DFT results

| Formula | Space group | Method | Result |
|---|---|---|---|
| MnIr6Ga5 | Immm, no. 71 | r2SCAN meta-GGA | DOS at the Fermi level 0.16 per eV per atom |
| K2TeO2F4 | I4/m, no. 87 | r2SCAN meta-GGA | mh (∥ ab) 8.2 m_0 |
| Fe3Pd5 | P4/mmm, no. 123 | r2SCAN meta-GGA | shortest Fe–Pd distance 2.64 Å |
| Ni2Pd9Zn | P4/mmm, no. 123 | r2SCAN meta-GGA | volume per atom 14.2 Å³ per atom |
| trititanium aluminide (Ti3Al) | Pmmn, no. 59 | r2SCAN meta-GGA | elastic constant C44 58.1 GPa; elastic constant C55 80.0 GPa; elastic constant C66 68.5 GPa |
| NaMgFeF6 | P321, no. 150 | r2SCAN+U | DOS effective mass md* of the conduction band 28 m_0; effective conduction band density of states (300 K) 3.7e+21 cm^-3; gap to the next-higher conduction band in the same spin channel 0.00 eV; energy distance to the bottom of the conduction band of opposite spin 3.26 eV; effective mass of a hole (m*h) 33 m_0; density of states effective mass of holes 18 m_0 |
| Hf3Ni4Sb2As2 | I-42m | r2SCAN meta-GGA | shortest Hf–Ni distance 2.49 Å; shortest Ni–Sb distance 2.52 Å; shortest Ni–As distance 2.53 Å |
| RaSrCuO3 | C2/m, no. 12 | HSE06 hybrid DFT | computed band gap 2.65 eV |